DFT results

Calculations on GdIr$_{2}$Ga$_{2}$ intermetallic (I4/mmm) with HSE06 yield a magnetic moment per atom of 1.44 μ_B/atom. Calculations on Gd2O3 (R-3c) with AM05+U+SOC yield a magnetic moment per atom of 2.78 μ_B/atom.